Computed values

Ti(CH₃CH(CH₂)CH₃)Br₃(ad) → TiBr₃(ad) + CH₃CH(CH₂)CH₃(ad) on Al₃Ti(110) (Al-terminated); harmonic transition-state theory on rev-vdW-DF2 (remark: this method missed its lab check on barriers; the program warned about an electronic state); log₁₀(k_−1/s⁻¹), reverse step, per site with θ = 1 for each reacting adsorbate, T = 300 °C 9.0
elementary step *SiH₃OC(CH₃)(CHC(CH₃)(O)) → *SiH₂OC(CH₃)(CHC(CH₃)(O)) + *H on the Si termination of RhSi(011) (structure type MnP, cell axes b < a < c); harmonic transition-state theory on rev-vdW-DF2 (remark: this method missed its lab check on barriers; the saddle is mainly another motion than the bond's breaking); log₁₀(k_−1/s⁻¹), reverse step, per site with θ = 1 for each reacting adsorbate, T = 300 °C -0.5; log10 of the fraction of gas-phase collisions with the surface that lead to reaction at 300 °C 0.0